First-principles data

DFT (PBE) gives Fe₂CoNi₃ (C2) a magnetic moment of 1.5 μ_B/atom. r2SCAN meta-GGA gives the neutral barium vacancy (V_Ba) in BaRuNiAs₂ (I4̄m2) (cell size N_atoms = 25) a density of states within about 0.4 eV of the Fermi energy of 0.658 states/eV per atom. BLYP+D3 predicts that a neutral Si vacancy (site 1 of 2) in SnSi3O8 (Immm) (36-atom cell, from the pure elements) (remark: doubtful: it includes the strain energy of another functional's geometry) has an E_f of 13.1 eV. MACE-MPA-0 (machine-learned potential) gives the In₂GaP₃(112̄0) surface (P3m1) (4.1 Å thick) a surface energy σ of 0.5 J/m². BLYP predicts that the beta-tin Si(001) surface (I4₁/amd) (6.6 Å thick) (remark: doubtful: it includes the strain energy of another functional's geometry) has a surface energy σ of 0.5 J/m². In experiments on Si (Fd-3m), the surface energy is 1.24 J/m² (single crystal, solid-vapour). DFT-LDA gives gallium replacing zinc (Ga_Zn) (next to 6 Ge, 4 Ti and 2 Zn) in Zn₃Ti₂Ge₃ (C2/m) (sublattice concentration 1/9) a density of states within about 0.4 eV of the Fermi energy of 0.369 states/eV per atom. PET-OMat-S (machine-learned potential) predicts that Mn2IrGe (F-43m) has an incompressibility of 215 GPa. PET-OMat-S+D3(BJ) (machine-learned potential) predicts that SnS₂ (P4₂/nmc) has an average volume per atom of 25 Å³/atom. RPBE gives the (100) surface of CdAl2 (Immm) (7.2 Å film) a surface energy σ of 0.7 J/m². MACE-MPA-0 (machine-learned potential) predicts that gallium replacing germanium (Ga_Ge) in WGeSi (I4mm) (sublattice concentration 1/9) has a substitution energy of 0.1 eV. DFT (PBEsol) gives the (001) surface of RuCoSi2 (P21) (9.1 Å film) a ⟨dNN⟩ of 2.331 Å, an extent of the slab's atomic coordinates along the surface normal of 7.581 Å and a minimum interatomic distance of 2.269 Å. r2SCAN meta-GGA predicts that the neutral scandium vacancy (V_Sc) in B1 ScP (Sc-rich environment, 32 atoms per supercell) (remark: doubtful: it includes the strain energy of another functional's geometry) has an E_f of 6.7 eV. r2SCAN meta-GGA gives Sc₄GaAlN₆ (C2/m) an average volume per atom of 11 Å³/atom. DFT (PBE) gives silicon replacing hafnium (Si_Hf) in t-HfO₂ (-3% biaxial strain in the (001) plane, 1/8 doping) a lattice parameter along the a axis of 3.481 Å, a cell length c of 5.233 Å, a ⟨d⟩ from the doped site to its 4 NNs of 1.695 Å and an atomic volume change ΔΩ/Ω0 of -1.992 %. PBE+D3(BJ) predicts that a neutral Te vacancy (next to 2 Ti and 1 Zr) in ZrTi2SnTe8 (P2/m) (24-atom cell) has a density of states within about 0.4 eV of the Fermi energy of 0.453 states/eV per atom. DFT (PBEsol) gives the Na3As-type Li₃P(101̄0) surface (7.3 Å thick) a calculated minimum vertical band gap of 0.474 eV. DFT (PBEsol) predicts that the (101) surface of L10 FePt (P4/mmm) (8.7 Å film) has a ⟨dNN⟩ of 2.605 Å, an extent of the slab's atomic coordinates along the surface normal of 6.494 Å and a minimum interatomic distance of 2.604 Å. DFT (PBEsol) gives the L1₁-ordered PtCu(101̄0) surface (6.2 Å thick) a calculated band gap of 0.0 eV. DFT-LDA predicts that P substituting for N in rock-salt TiN (Fm-3m) (1 in 16) has a density of states within about 0.4 eV of the Fermi energy of 0.418 states/eV per atom. PET-OMat-S (machine-learned potential) predicts that Mg₃La₃Tl₂Ga (P6̄) has an average volume per atom of 28 Å³/atom. MACE-MPA-0+D3(BJ) (machine-learned potential) gives zinc replacing aluminum (Zn_Al) (site 2 of 2) in InGaAl₂N₄ (I4̄) (sublattice concentration 1/8) a substitution energy of 3.5 eV. r2SCAN meta-GGA predicts that the (001) surface of InI (Cmcm) (7.0 Å film) has a calculated band gap of 2.2 eV. PET-OMat-S (machine-learned potential) predicts that the Sr₂Bi(100) surface (I4/mmm) (10.1 Å thick) has a surface energy σ of 0.4 J/m². DFT (PBE) gives monoclinic Ga₂S₃ an average nearest-neighbor distance around S (CN = 2) of 2.323 Å. PET-OMat-S (machine-learned potential) gives carbon replacing germanium (C_Ge) (site 1 of 6) in SnSiGe₂ (P3m1) (sublattice concentration 1/18) a substitution energy of 2.5 eV. DFT (PBEsol) predicts that the neutral nitrogen vacancy (V_N) (site 2 of 2) in β-Si₃N₄ (P6₃/m) (N-rich environment, 28 atoms per supercell) has an E_f of 5.6 eV. rev-vdW-DF2 gives HfTa₂Ge₄Si₂ (P2) a formation energy from the elements of -0.3 eV per atom. PBE+D3(BJ) predicts that the neutral lithium vacancy (V_Li) in LiTi₃S₆ (P3̄m1) (cell size N_atoms = 40) has an average outward breathing displacement of the defect's nearest neighbours of -0.004 Å and a displacement d_max of the most displaced host atom of 0.040 Å. rigid-ion Morse (force field) predicts that the (001) surface of SnGeO4 (I41/a) (10.7 Å film) has a surface energy σ of 0.8 J/m². DFT (PBEsol) gives the HfTiO₄(001) surface (C2/m) (14.5 Å thick) an ionization potential of 6.9 eV. DFT (PBE) predicts that ZnSnO₃ (C2/m) has a minimum interatomic distance of 1.903 Å. DFT (PBE) gives a (0001)-oriented film of Nb₂Mn (slab thickness ca. 11 Å, Miller indices {111} referred to the underlying cubic lattice) a lattice parameter along the a axis of 4.356 Å, a ⟨dNN⟩ of 2.636 Å and a thickness d from the bottommost to the topmost atom of 10.02 Å.